With PBE+U, we obtain for InCo₃Ga₂O₉ (Cmcm) a heat of formation of -1.6 eV atom⁻¹. Calculations on Y2HfNbO7 (Cm) with GGA-PBE yield a heat of formation of -3.2 eV atom⁻¹. Calculations on Ti₂TaVSi₄ (Pmm2) with GGA-PBE yield a longest Ti–X distance (X = first-shell neighbor) of 2.924 Å. With SevenNet-l3i5 (machine-learned potential), we obtain for Rb₆TlAlO₆ (Cm) a Hill shear modulus of 9.30 GPa and a Hill Young's modulus E_H of 25.41 GPa.